Simulation summary

Calculations on Mg₂YAu (space group No. 63) with r2SCAN meta-GGA yield a cell length a of 4.356 angstrom, a b lattice parameter of 10.35 angstrom, a unit-cell parameter c of 8.076 angstrom, a mass density of 6.104 g cm⁻³, an average nearest-neighbour interatomic distance of 2.818 angstrom and a minimum nearest-neighbour distance of 2.754 angstrom. With r2SCAN meta-GGA, we obtain for AuSn₄Sb₅ (space group No. 69) a cell length a of 6.053 angstrom, a b lattice parameter of 6.072 angstrom, a unit-cell parameter c of 30.16 angstrom, a mass density of 7.675 g cm⁻³, an average nearest-neighbour interatomic distance of 2.941 angstrom and a mean Au–neighbor distance (6 nearest neighbors) of 2.944 angstrom. Calculations on a Sb-on-P substitution (Sb_{P}) (6-fold site) in MgV₆P₄ (space group No. 187) (1 in every 12 substituted) with r2SCAN meta-GGA yield a cell length a of 7.313 angstrom, a unit-cell parameter c of 3.296 angstrom, an average distance from the impurity site to the 6 nearest atoms of 2.623 angstrom and an atomic volume change ΔΩ/Ω_0 of 2.651 %. Calculations on an Al-on-Hg substitution (Al_{Hg}) in CdHgZn₂Te₄ (space group No. 8) (1 in every 4 substituted) with r2SCAN meta-GGA yield a cell length a of 16.48 angstrom, a b lattice parameter of 4.459 angstrom, a unit-cell parameter c of 7.808 angstrom, an average distance from the impurity site to the 4 nearest atoms of 2.676 angstrom and an atomic volume change ΔΩ/Ω_0 of -0.271 %. With r2SCAN meta-GGA, we obtain for a Cd-on-Ga substitution (Cd_{Ga}) (site 1 of 3) in Ga₃Al₃P₂As₄ (space group No. 6) (16.7% Cd substitution) a cell length a of 5.698 angstrom, a b lattice parameter of 3.920 angstrom, a unit-cell parameter c of 12.00 angstrom, an average distance from the impurity site to the 4 nearest atoms of 2.588 angstrom and an atomic volume change ΔΩ/Ω_0 of 1.667 %. With r2SCAN meta-GGA, we obtain for Zr₂Nb (space group No. 129) a cell length a of 3.346 angstrom, a unit-cell parameter c of 11.55 angstrom, a mass density of 7.073 g cm⁻³, an average nearest-neighbour interatomic distance of 2.986 angstrom and a minimum nearest-neighbour distance of 2.772 angstrom. Calculations on Co₄PtNi₃ (space group No. 51) with r2SCAN meta-GGA yield a cell length a of 8.189 angstrom, a b lattice parameter of 5.000 angstrom and a unit-cell parameter c of 4.442 angstrom. With GGA-PBEsol, we obtain for FeCo₂Pt₃ (space group No. 8) a cell length a of 4.656 angstrom, a b lattice parameter of 2.679 angstrom, a unit-cell parameter c of 12.74 angstrom, a mass density of 15.87 g cm⁻³, an average nearest-neighbour interatomic distance of 2.507 angstrom and a mean Pt–neighbor distance (12 nearest neighbors) of 2.696 angstrom. Calculations on an Ir-on-Ga substitution (Ir_{Ga}) (site 2 of 2) in CaGa₄O₇ (space group No. 15) (1 in every 8 substituted) with HSE06 hybrid DFT yield a cell length a of 13.16 angstrom, a b lattice parameter of 9.023 angstrom, a unit-cell parameter c of 5.716 angstrom, an average distance from the impurity site to the 4 nearest atoms of 1.955 angstrom and an atomic volume change ΔΩ/Ω_0 of 0.713 %. With r2SCAN meta-GGA, we obtain for Cl substituting for S (next to 1 Hg and 3 Zn) in HgZn2S2Te (space group P3m1) (1 in 8) a cell length a of 4.186 angstrom, a unit-cell parameter c of 10.10 angstrom, an average distance from the impurity site to the 4 nearest atoms of 2.929 angstrom and an atomic volume change ΔΩ/Ω_0 of 4.235 %. Calculations on Zr₃CoAl₃Sn₂ (space group No. 157) with r2SCAN meta-GGA yield a cell length a of 7.021 angstrom and a unit-cell parameter c of 3.997 angstrom. With r2SCAN meta-GGA, we obtain for Ge₃Te₄ (space group No. 12) a cell length a of 15.62 angstrom, a b lattice parameter of 3.998 angstrom, a unit-cell parameter c of 7.112 angstrom, a mass density of 6.112 g cm⁻³, an average nearest-neighbour interatomic distance of 2.856 angstrom and a conventional unit-cell parameter β of 117.0 deg.